Simulation summary

RPBE predicts that Cu substituting for Al at the Σ5 (310)[001] symmetric tilt grain boundary in θ-CuAl2 (1.1 solute atoms per nm²) (remark: not checked against measurements; may include another fault beside the boundary) has a lowest segregation energy relative to the same kind of site in bulk CuAl₂ (negative if bound) of -0.52 eV.